Simulation summary

Within r²SCAN+rVV10, MgZnSe2 [P-4m2, no. 115] is found to have a first-order pressure coefficient of the electronic gap of 69.8 meV/GPa, a calculated dE_g/d ln V of -4.08 eV, a calculated dE_g^dir/d ln V of -4.08 eV and a bulk modulus (K) of 58.5 GPa.
Within DFT (r2SCAN), Sc3Zn2Ga [P4/mmm] is found to have a modulus of the gallium nuclear quadrupole coupling e²Qq/h of 12.0 MHz and a Ga NQR frequency ν_NQR (highest line) of 6.01 MHz.
Sc2HfRu2 [Cmmm, no. 65] was studied in DFT (r2SCAN), where its main component Vzz of the EFG tensor at Sc equals 1.37 ×10²¹ V/m², its asymmetry parameter of the electric field gradient at Sc equals 0.42, its modulus of the scandium nuclear quadrupole coupling e²Qq/h equals 7.26 MHz, its Sc NQR frequency ν_NQR (highest line) equals 1.53 MHz, its main component Vzz of the EFG tensor at Hf equals -5.77 ×10²¹ V/m² and its asymmetry parameter of the electric field gradient at Hf equals 0.11.
Within DFT (r2SCAN), MnFe5Ge3 [P-31m] is found to have a V/N of 13 Å3/atom.
WIr5Ga4 [P4/mmm, no. 123] was studied in DFT (r2SCAN), where its per-atom electron population of the occupied W(5d) states equals 4.8, its centroid of the occupied W 5d PDOS (EF = 0) equals -3.50 eV, its per-atom electron population of the occupied Ir(5d) states equals 8.0, its centroid of the occupied Ir 5d PDOS (EF = 0) equals -3.46 eV, its per-atom electron population of the occupied Ga(4s) states equals 1.0 and its centroid of the occupied Ga 4s PDOS (EF = 0) equals -8.51 eV.
Within r²SCAN+rVV10, VPS4 [C2/m] is found to have a CBM effective mass of 0.39 mₑ.
Within r²SCAN+U, RaV2(P2O7)2 [P-1, no. 2] is found to have an energy separation between the spin-up and spin-down valence band maxima of 1.85 eV and an E_CBM(opposite spin) − E_CBM of 1.27 eV.
CaNi(SO4)2 [C2/m, no. 12] was studied in r²SCAN+U, where its main component Vzz of the EFG tensor at Ca equals -3.26 ×10²¹ V/m², its asymmetry parameter of the electric field gradient at Ca equals 0.52, its modulus of the calcium nuclear quadrupole coupling e²Qq/h equals 3.22 MHz, its Ca NQR frequency ν_NQR (highest line) equals 0.670 MHz, its main component Vzz of the EFG tensor at Ni equals -2.96 ×10²¹ V/m² and its asymmetry parameter of the electric field gradient at Ni equals 0.15.
CsPaH2Br8 [P-1] was studied in hybrid DFT (HSE06), where its calculated bandgap energy equals 3.4 eV.
Within r²SCAN+rVV10, C15H12BrN3O [P21, no. 4] is found to have a stiffness coefficient c11 of 19.1 GPa, a stiffness coefficient c12 of 8.5 GPa, a stiffness coefficient c13 of 6.1 GPa, a stiffness coefficient c22 of 17.3 GPa, a stiffness coefficient c23 of 9.7 GPa and a stiffness coefficient c33 of 13.9 GPa.
TmZn3P3 [P63/mmc, no. 194] was studied in DFT (r2SCAN) (remark: 4f levels left out), where its calculated bandgap energy equals 0.5 eV.
Within DFT (r2SCAN), SrCu2GaF8 [P-1, no. 2] is found to have a saturation magnetisation μ_0M_s of 0.073 T and an electron spin polarisation at εF of -100 %.